DFT results

amorphous InGaZnO4 of low density (5.53 g/cm³), O atom (bonded to 1 In and 3 Zn; to 2 In and 3 Zn without the defect; 3.66 Å from the defect) at an O vacancy (charge +2; the missing O was bonded to 1 In, 1 Ga and 1 Zn; nearest metals Ga at 2.0 Å, Zn at 2.1 Å, In at 2.3 Å, Ga at 2.6 Å and Ga at 3.3 Å)
functional: r2SCAN
remark: not checked against measurements; a learned potential made the glass; includes a lasting rearrangement of the glass; without the cell's charged background, about 0.2 eV higher per unit of positive charge; with the core hole its sign may differ
initial-state contribution to the O 1s binding energy shift from the average over O atoms in the defect-free film: 0.67 eV
O 1s binding energy shift in the initial-state approximation, relative to the same atom without the defect: 0.45 eV